Calculated properties

Q: What does r²SCAN give for C15b YMgNi4?
A: The magnetic moment is 0.08 μB per atom.

Q: What does r²SCAN give for BaSr2In2 (space group #127)?
A: The mean Bader basin volume (Ba) is 42.3 Å³, the mean Bader basin volume (Sr) is 25.0 Å³ and the mean Bader basin volume (In) is 54.0 Å³.

Task: estimate the r²SCAN result for Sc2FeRu5Si2 (space group #127).
Answer: nearest neighbours (Ru–Si) 2.33 Å, nearest neighbours (Fe–Ru) 2.60 Å and nearest neighbours (Sc–Si) 2.71 Å

Q: What does r²SCAN give for Ni2Cu13 (space group #2)?
A: The mean Bader charge (Ni) is -0.08 e and the mean Bader charge (Cu) is 0.01 e.

Task: estimate the r²SCAN result for LiCdInCl6 (space group #163).
Answer: energy above hull 27 meV/atom, cohesive energy 2.94 eV/atom and density 3.59 g/cm³

Q: What does r²SCAN give for BaMg3Al (space group #11)?
A: The reflectance (450 nm) is 68 %, the reflectance (550 nm) is 65 %, the reflectance (633 nm) is 65 % and the reflectance (650 nm) is 64 %.

Task: estimate the r2SCAN+rVV10 result for K3AlAs2 (space group P-1).
Answer: elastic constant (C45) 0.0 GPa, elastic constant (C46) -1.1 GPa and elastic constant (C56) -2.5 GPa

Task: estimate the r²SCAN result for Na3Bi(AsO4)(BO3) (space group #11).
Answer: volume 13.9 Å³ per atom

Task: estimate the r2SCAN shifted to the HSE06 gap result for BiRhS (space group #198).
Answer: direct absorption at 589 nm 53 per μm and efficiency of an ideal solar cell 0.5 μm thick by direct absorption 21.1 %

Q: What does r2SCAN+U give for Rb7EuFe6O2(PO4)8 (space group #2)?
A: The elastic constant (C24) is -2.4 GPa, the elastic constant (C25) is 8.6 GPa, the elastic constant (C26) is 2.2 GPa, the elastic constant (C34) is 3.2 GPa, the elastic constant (C35) is 6.2 GPa and the elastic constant (C36) is -4.0 GPa.

Task: estimate the r²SCAN result for Y2Mg5 (space group #72).
Answer: field gradient Vzz (Y) 3.45 ×10²¹ V/m² and field gradient's asymmetry (Y) 0.40

Task: estimate the r²SCAN result for Ag2Nb4O11 (space group #167).
Answer: distance to the next valence band 0.00 eV